First-principles data

| compound | space group | theory | result | lab value |
|---|---|---|---|---|
| Ge11Si3Se20S8 | P222 | HSEsol | calculated direct band gap 2.21 eV; calculated band gap with SOC 2.06 eV; density 2.71 g/cm^3; energy relative to competing phases 48 meV per atom | - |
| Cd4S3Se | No. 160 | HSE06 | calculated direct band gap 1.71 eV | - |
| HgCd2ZnSb4 | Pc | HSE06 | calculated direct band gap 0.64 eV; density 7.17 g/cm^3 | - |
| B3LaO6 | No. 146 | HSE06 | calculated direct band gap 7.34 eV; density 5.10 g/cm^3; energy relative to competing phases 37 meV per atom | B3LaO6 (monoclinic, C2/c): density = 4.18 g/cm³ (single crystal) |